Simulation summary

B2 Ba2 Mg1 O6 (space group #166), Mg-on-Ba antisite
functional: r²SCAN with HSE06 band edges
unpaired electrons (charge +1): 1
unpaired electrons (charge 0): 0.00
unpaired electrons (charge -1): 1
unpaired electrons (charge -2): 0.00

Ba1 Mg1 Te2 (space group #62), N replacing Te, 4c site (0.13, 0.25, 0.75)
functional: r²SCAN+rVV10 with HSE06 band edges
unpaired electrons (charge +1): 0.00
unpaired electrons (charge 0): 1
unpaired electrons (charge -1): 0.00

Cs1 F4 Sb1 (space group #55), Sr replacing Cs, Wyckoff site 4h, x = 0.14, y = 0.76, z = 0.5
functional: r²SCAN with HSE06 band edges
unpaired electrons (charge +1): 0.00
unpaired electrons (charge 0): 1
unpaired electrons (charge -1): 0.00

6H-perovskite Ba$_{3}$MgSb$_{2}$O$_{9}$, Si replacing Sb
functional: r²SCAN with HSE06 band edges
remark: further charges may be stable
unpaired electrons (charge +1): 0.00
unpaired electrons (charge 0): 1
unpaired electrons (charge -1): 0.00

C$_{12}$H$_{12}$CdCl$_{2}$N$_{2}$O$_{2}$ (space group #2), missing H atom, site multiplicity 2, Wyckoff letter i, coordinates 0.08, 0.91, 0.7
functional: r²SCAN+rVV10 with HSE06 band edges
unpaired electrons (charge +1): 0.00
unpaired electrons (charge 0): 1
unpaired electrons (charge -1): 0.00

Ruddlesden-Popper Ba$_{2}$SnO$_{4}$, native O interstitial
functional: r²SCAN with HSE06 band edges
remark: further charges may be stable
unpaired electrons (charge +1): 1
unpaired electrons (charge 0): 0.00
unpaired electrons (charge -2): 0.00

stannite Cu$_{2}$ZnSnSe$_{4}$, Sb replacing Sn
functional: r²SCAN with HSE06 band edges
unpaired electrons (charge +1): 0.00
unpaired electrons (charge 0): 1

B12 C2 Mg1 (space group #74), missing B atom, Wyckoff site 8h, x = 0, y = 0.09, z = 0.68
functional: r²SCAN with HSE06 band edges
remark: further charges may be stable
unpaired electrons (charge +2): 1
unpaired electrons (charge 0): 1
unpaired electrons (charge -1): 2
unpaired electrons (charge -2): 1

B6 Ba6 O18 Sr1 Zr1 (space group #148), Ni replacing Zr
functional: r²SCAN with HSE06 band edges
remark: further charges may be stable
unpaired electrons (charge 0): 0.00
unpaired electrons (charge -1): 1
unpaired electrons (charge -2): 2
unpaired electrons (charge -3): 1
unpaired electrons (charge -4): 2

Ga2 S3 (space group #44), N replacing S, 4d site at (0, 0.33, 0.24)
functional: r²SCAN with HSE06 band edges
remark: further charges may be stable
unpaired electrons (charge 0): 1
unpaired electrons (charge -1): 0.00

As1 Be2 Ge2 P3 (space group #5), missing Ge atom
functional: r²SCAN with HSE06 band edges
remark: further charges may be stable
unpaired electrons (charge +1): 1
unpaired electrons (charge 0): 0.00

Sr6ZrO8 (space group Fm-3m), Li on Sr's site
functional: r²SCAN with HSE06 band edges
unpaired electrons (charge +1): 0.00
unpaired electrons (charge 0): 1
unpaired electrons (charge -1): 0.00